Calculated properties

[r2SCAN meta-GGA] Bi1 O6 Pb2 Sc1(010) (P21/c), 8.8 Å thin film: surface energy = 0.97 J/m2
[PET-MAD-S 1.6 (machine-learned potential)] Sc3Au2Ga4 (C2/m), (001) surface, 7.3 Å film: surface energy = 1.26 J/m2
[r2SCAN meta-GGA] Al2 O3(010) (C2/c), 8.6 Å thin film: surface energy = 1.81 J/m2 [experimental value: Al2 O3 (phase not stated): mean surface energy = 0.905 J/m² (face)]
[rev-vdW-DF2] Al3 Ni1 Y1(010) (Pnma), 4.0 Å thin film (remark: doubtful: it includes the strain energy of another functional's geometry): surface energy = 1.63 J/m2
[HISS] Ag8 Pt1(001) (I4/mmm), 4.0 Å thin film (remark: doubtful: it includes the strain energy of another functional's geometry): surface energy = 1.00 J/m2
[mBEEF] Au1 Cu2 In4(100) (C2/m), 3.6 Å thin film (remark: doubtful: it includes the strain energy of another functional's geometry): surface energy = 0.77 J/m2
[PET-OMAD-S (machine-learned potential)] Mo1 N3 Y1(001) (C2/c), 8.6 Å thin film: surface energy = 1.50 J/m2
[HSE12+SOC] KNaHg2Br6 (R-3), (11-20) surface, 7.1 Å film (remark: doubtful: it includes the strain energy of another functional's geometry): surface energy = 0.02 J/m2
[EAM (force field)] AgCu (P21/m), (001) surface, 6.0 Å film: surface energy = 1.13 J/m2
[HSE06 hybrid DFT] Ag1 S2 Sb1(100) (Pnma), 12.4 Å thin film: surface energy = 0.33 J/m2
[GAM] Cl5 Cs2 Nb1 Se1(100) (I4mm), 14.6 Å thin film: surface energy = 0.10 J/m2
[HSE06 hybrid DFT] Ag1 Zn4(110) (I4/m), 13.0 Å thin film (remark: doubtful: it includes the strain energy of another functional's geometry): surface energy = 0.96 J/m2